Calculated properties

Al3PAsSb (P3m1, #156), P-site Se, 1 out of 4 / PBE (remark: doubtful) / cell spin magnetic moment: 0.332 Bohr magnetons / largest single-site spin moment (m_max): 0.039 Bohr magnetons
Ga3Fe (P42/mnm, #136), Ga-site Ge (3-fold site), x_Ge = 4.17% / PBE (remark: doubtful: the moment doesn't fit the electron count, so bands are partly filled on this k-mesh) / cell spin magnetic moment: 0.855 Bohr magnetons / largest single-site spin moment (m_max): 0.357 Bohr magnetons
marcasite-type RuSb2, Ru-site Cu, 1 out of 8 / r²SCAN (remark: doubtful: the moment doesn't fit the electron count, so bands are partly filled on this k-mesh) / cell spin magnetic moment: 0.525 Bohr magnetons / largest single-site spin moment (m_max): 0.175 Bohr magnetons
GaBP2 (P-4m2, #115), Ga-site Fe, 1 out of 8 / rSCAN / cell spin magnetic moment: 3 Bohr magnetons / largest single-site spin moment (m_max): 2.294 Bohr magnetons
CrNaSSe (R3m, #160), neutral Na monovacancy, periodic cell with 28 atoms / PBEsol / cell spin magnetic moment: 20 Bohr magnetons / largest single-site spin moment (m_max): 3.302 Bohr magnetons
Na14Mn2O9 (P-3), neutral O vacancy (site 2 of 3), 25-atom cell / r²SCAN / cell spin magnetic moment: 10 Bohr magnetons / largest single-site spin moment (m_max): 4.334 Bohr magnetons
GeSi5C6 (P3m1, #156), C-site P (site 6 of 6), 1 out of 24 / LDA (remark: doubtful) / cell spin magnetic moment: 0.000 Bohr magnetons / largest single-site spin moment (m_max): 0.000 Bohr magnetons
Ba2ScTaO6 (Amm2), Cl substituting for O (next to 2 Ta), 1 in 18 / RPBE (remark: doubtful) / cell spin magnetic moment: 0.111 Bohr magnetons / largest single-site spin moment (m_max): 0.014 Bohr magnetons
In2PAs (P-4m2, #115), neutral As monovacancy, periodic cell with 32 atoms / PBEsol (remark: doubtful) / cell spin magnetic moment: 0.243 Bohr magnetons / largest single-site spin moment (m_max): 0.008 Bohr magnetons
Ge3Si3N8 (Pm, #6), Ge-site Al (site 2 of 3), 1 out of 6 / PBEsol (remark: doubtful: the moment doesn't fit the electron count, so bands are partly filled on this k-mesh) / cell spin magnetic moment: 0.744 Bohr magnetons / largest single-site spin moment (m_max): 0.152 Bohr magnetons
Al3GaN4 (P3m1), Si substituting for Ga (site 1 of 2), 25% Si / r²SCAN (remark: doubtful) / cell spin magnetic moment: 0.131 Bohr magnetons / largest single-site spin moment (m_max): 0.026 Bohr magnetons
willemite-II Si3N4, neutral Si monovacancy, periodic cell with 28 atoms / r²SCAN / cell spin magnetic moment: 4 Bohr magnetons / largest single-site spin moment (m_max): 0.510 Bohr magnetons
GaAl2N3 (P3m1), Sn substituting for Al (site 2 of 2), 1 in 8 / PBE (remark: doubtful) / cell spin magnetic moment: 0.428 Bohr magnetons / largest single-site spin moment (m_max): 0.032 Bohr magnetons
2H graphite (C), neutral C self-interstitial, periodic cell with 36 atoms / rev-vdW-DF2 / cell spin magnetic moment: 1.959 Bohr magnetons / largest single-site spin moment (m_max): 0.157 Bohr magnetons
Ge7Si5 (P3m1, #156), neutral Ge monovacancy (site 4 of 7), periodic cell with 48 atoms / HSE06 (remark: doubtful: the moment doesn't fit the electron count, so bands are partly filled on this k-mesh) / cell spin magnetic moment: 0.999 Bohr magnetons / largest single-site spin moment (m_max): 0.193 Bohr magnetons
SnZr2HfS8 (C2/m, #12), neutral S monovacancy (next to 1 Hf, 1 Sn and 1 Zr), periodic cell with 24 atoms / PBE (remark: doubtful) / cell spin magnetic moment: 0.222 Bohr magnetons / largest single-site spin moment (m_max): 0.025 Bohr magnetons
Si2GeN4 (P21/m, #11), N-site C (site 4 of 4), 1 out of 16 / PBE+D3(BJ) / cell spin magnetic moment: 1 Bohr magnetons / largest single-site spin moment (m_max): 0.764 Bohr magnetons
GaNaSe2 (I4/mcm, #140), neutral Na on the Ga site, periodic cell with 32 atoms / r²SCAN (remark: doubtful: the moment doesn't fit the electron count, so bands are partly filled on this k-mesh) / cell spin magnetic moment: 1.105 Bohr magnetons / largest single-site spin moment (m_max): 0.124 Bohr magnetons
SnZnAs2 (P3m1, #156), neutral Zn self-interstitial, periodic cell with 36 atoms / HSE06@PBE / cell spin magnetic moment: 1.944 Bohr magnetons / largest single-site spin moment (m_max): 0.073 Bohr magnetons
α-NaAlO2 (R-3m), neutral Na vacancy, 52-atom cell / r²SCAN (remark: doubtful) / cell spin magnetic moment: 1 Bohr magnetons
Mo4Te3S5 (Cm), Sc substituting for Mo (next to 4 S and 2 Te), 12.5% Sc / LDA (remark: doubtful) / cell spin magnetic moment: 0.009 Bohr magnetons / largest single-site spin moment (m_max): 0.002 Bohr magnetons
InAl2N3 (P3m1), Hg substituting for Al (site 1 of 4), 1 in 12 / PBE+D3(BJ) (remark: doubtful: a missing or small moment may come from starting with too little spin, or none) / cell spin magnetic moment: 0.000 Bohr magnetons / largest single-site spin moment (m_max): 0.000 Bohr magnetons
Al2Ga3InN6 (P3m1, #156), neutral Ga monovacancy (site 1 of 3), periodic cell with 36 atoms / PBEsol+D3 (remark: doubtful: the moment doesn't fit the electron count, so bands are partly filled on this k-mesh) / cell spin magnetic moment: 2.125 Bohr magnetons / largest single-site spin moment (m_max): 0.723 Bohr magnetons
Al2Sc3YN6 (P3m1, #156), neutral Sc monovacancy (site 2 of 3), periodic cell with 48 atoms / r²SCAN (remark: doubtful: the moment doesn't fit the electron count, so bands are partly filled on this k-mesh) / cell spin magnetic moment: 1.871 Bohr magnetons / largest single-site spin moment (m_max): 0.193 Bohr magnetons